DFT results

Within r²SCAN, cubic PbNb6Si [No. 200] (remark: doubtful: the average over energy may be far from the value at the Fermi level itself, and can even change the other way) is found to have a density of states within about 0.4 eV of the Fermi level of 0.964 states/eV per atom.

tetragonal V8CaSrNa4O24 [No. 89] was studied in PET-OMAD-S+D3(BJ) (machine-learned potential), where its bulk modulus equals 48 GPa.

Within PBEsol, the orthorhombic InPt2As(100) surface [No. 31] (slab thickness = 3.7 Å) is found to have a work function of 4.39 eV.

A neutral Te vacancy in Cd2SeTe [P3m1] (under +1.5% of biaxial strain in the (0001) plane, 36-atom cell, from the pure elements) was studied in PBE (remark: doubtful), where its defect formation energy equals 2.31 eV.

P substituting for Te in ZnTe [F-43m] (1 in 16) was studied in PBE+D3(BJ) (remark: doubtful: it includes the strain energy of another functional's geometry), where its substitution energy equals 0.92 eV.

Within PBE, tetragonal InSc4N5 [No. 87] is found to have an elastic constant C13 of 116.3 GPa, an elastic constant C33 of 340.6 GPa, an elastic constant C44 of 149.7 GPa, a Poisson's ratio (Hill average) of 0.218, a longitudinal speed of sound in a polycrystal of 8.450 km/s and a transverse speed of sound in a polycrystal of 5.072 km/s.

Within PBEsol, the (010) surface of PdAuIn4Sb4 [C222] (11.8 Å film) is found to have a surface energy of 0.41 J/m².

Cd substituting for Na in nitratine (NaNO3) [No. 167] (sublattice concentration 1/8) was studied in r²SCAN, where its net spin moment of the cell equals 0.999 μB and its largest spin moment on one atom equals 0.079 μB.

Within PBEsol, the trigonal Sn2CuCo(11-20) surface [No. 164] (slab thickness = 6.0 Å) is found to have a surface energy of 1.31 J/m².

monoclinic Ga4InP3As2 [No. 8] was studied in PET-OMAD-S (machine-learned potential), where its bulk modulus equals 69 GPa.

Within PET-OMat-S (machine-learned potential), a neutral In monovacancy (next to 4 Sb) in trigonal AlInSbAs [No. 156] (pure-element reservoirs, 36-atom supercell) is found to have a defect formation energy of 1.21 eV.

the hexagonal FeRbCl3(10-10) surface [No. 194] (slab thickness = 12.2 Å) was studied in r2SCAN+rVV10, where its electron affinity equals 3.74 eV.